DFT results

Nb6Si2BC (space group C2/m) | DFT (PBEsol) | electronic density of states near the Fermi level (within about 0.2 eV): 0.404 states/eV per atom
Sr2Pt4AgSb3 (space group P-4m2), -4.5% uniaxial strain along [001], other dimensions held | rVV10 (remark: doubtful) | electronic density of states near the Fermi level (within about 0.2 eV): 0.368 states/eV per atom
CrPt6Cu (space group Fm-3m, no. 225), at 2 GPa | MGGAC | electronic density of states near the Fermi level (within about 0.2 eV): 1.082 states/eV per atom | spin polarisation in the vicinity of the Fermi level: 12.17 % | maximum local spin moment: 3.341 μ_B
CoAl5 (space group P-62m, no. 189) | optB88-vdW | electronic density of states near the Fermi level (within about 0.2 eV): 0.673 states/eV per atom